Computed values

Formula  Case  Theory  Remark  Result
Cu native-oxide surrogate, Cu<sub>2</sub>O(100) with 5.6 bridging OH per square nanometer  reaction Hf(NMe2)4 → Hf(NMe2)3* + NMe2* (Hf(NMe2)4 = tetrakis(dimethylamido)hafnium) at a full inhibitor layer of acetylacetone (enol) (bound by Hacac + OH* → C5H7O2* + H2O; 2.8 per nm²), simulation cell cross-section 1.43 nm²  rev-vdW-DF2//r2SCAN+rVV10  not checked against measurements; in the adsorbed product the ligand only bridges to the surface  reaction energy (from the separated reactants to the adsorbed products) 2.20 eV
splitting of surface-bound MoO(NH) into surface-bound MoON and one hydrogen adatom on the (001) face of beta-Mo<sub>2</sub>N terminated by molybdenum and nitrogen  -  optB88-vdW//rev-vdW-DF2  this method puts whole depositions too far uphill  reaction energy (each species adsorbed separately) 0.58 eV
amorphous SiO<sub>2</sub> with 4.1 OH/nm²  reaction Ru(tmm)(CO)3 → Ru(tmm)(CO)2* + CO (Ru(tmm)(CO)3 = tricarbonyl(trimethylenemethane)ruthenium) at a full inhibitor layer of HCOOH (bound by HCOOH + OH* → CHO2* + H2O; 4.1 per nm²), simulation cell cross-section 1.45 nm²  HSE06-D3(BJ)//r2SCAN+rVV10  not checked against measurements; one patch of a glass that a learned potential made; the separated products may be too high; the slab has a lower form  reaction energy (from the separated reactants to the separated products) 1.37 eV
reaction Ru(C6H6)(chd)* → Ru(C6H6)* + chd* on Ru/Si-terminated CsCl-type RuSi(110)  chd: 1,3-cyclohexadiene  RPBE//rev-vdW-DF2  this method puts whole depositions too far uphill  reaction energy (each species adsorbed separately) -1.32 eV
(100)-oriented TiC with a clean surface  etch step ClF3(g) → ClF (on 1 Ti) + 2 F (each on 1 Ti) (ClF3 breaking its Cl-F bond), 1.21 nm^2 surface supercell  rev-vdW-DF2//r2SCAN+rVV10  not checked against measurements  reaction energy (from the separated reactants to the product) -4.96 eV
pristine Mo(110)  reaction Mo(NMe2)4 → Mo(NMe2)3* + NMe2* (Mo(NMe2)4 = tetrakis(dimethylamido)molybdenum) at a full inhibitor layer of acetylacetone (enol) (bound by Hacac → C5H7O2* + ½ H2; 3.3 per nm²), less one molecule per cell,, simulation cell cross-section 1.54 nm²  rev-vdW-DF2//r2SCAN+rVV10  not checked against measurements; a product has no bond to the surface, and might desorb  reaction energy (from the separated reactants to the adsorbed products) 0.16 eV
elementary step cyclo[CH<sub>2</sub>CH<sub>2</sub>CH<sub>2</sub>CH<sub>2</sub>CH<sub>2</sub>]* → cyclo[CH<sub>2</sub>CH<sub>2</sub>CH<sub>2</sub>CH<sub>2</sub>CH]* + H* on the Co(0001) surface  -  rev-vdW-DF2  not checked against measurements  reaction energy (each species adsorbed separately) 0.00 eV
amorphous Al<sub>2</sub>O<sub>3</sub> with 7.2 OH/nm²  reaction [C4H10O3P]* + Mo(cht)(CO)3 → [C4H10O3P]Mo(cht)(CO)2* + CO (Mo(cht)(CO)3 = tricarbonyl(cycloheptatriene)molybdenum) at a full inhibitor layer of butylphosphonic acid (bound by BuPO3H2 + OH* → PC4H10O3* + H2O; 5.4 per nm²), less one molecule per cell,, simulation cell cross-section 1.11 nm²  optB88-vdW//r2SCAN+rVV10  not checked against measurements; one patch of a glass that a learned potential made; the reference layer relaxed to a lower form; the slab has a lower form  reaction energy (from the separated reactants to the adsorbed products) 1.15 eV
clean TiN (100) facet  reaction pyridine → C5H4N* + H* (by C-H scission, on the surface's metal atoms), simulation cell cross-section 1.16 nm²  rev-vdW-DF2//r2SCAN+rVV10  not checked against measurements; its electronic state is in doubt  reaction energy (from the separated reactants to the adsorbed products) -0.35 eV
otherwise clean GaAs(001)-β2(2×4)  reaction AsH2* + H* → AsH* + H2(g) (elimination from an adsorbed fragment; the group's H leaves with the other site's H) at a threefold atom at the trench's edge and the dimer atom that it bears (Ga-AsH2 and As-H), 2.55 nm² cell  RPBE//r2SCAN+rVV10  not checked against measurements; the path's product lies well above the lowest  reaction energy (to the separated products) 1.46 eV; reaction energy (to the adsorbed products, before desorption) 1.47 eV; desorption energy of the gaseous product -0.01 eV
reaction IrCp(CO)2* + O* → Ir(cyclo[CCHCHCHCH])(CO)2* + OH* on Ir(211)  -  rev-vdW-DF2  this method puts whole depositions too far uphill; a pose with a barely broken bond is lower  reaction energy (each species adsorbed separately) -0.47 eV
vitreous AlN  reaction Al-N + HF → Al-F + H-N of one molecule with one Al-N bond, one representative scissile bond (1.9 Å), attacked Al centre bound to 4 N, leaving-group N bound to 4 Al at 112°, 116° and 121° to the scissile bond  rev-vdW-DF2 on r2SCAN+rVV10 geometries  the same calculation in r2SCAN+rVV10 missed its lab check on reaction energies; a learned potential made the glass; other bonds change too; the search is unsure in glasses with a metal; the molecule falls apart with no barrier; the attacked bond doesn't fully break  reaction energy (from the free gas and the empty glass, negative if favourable) 0.44 eV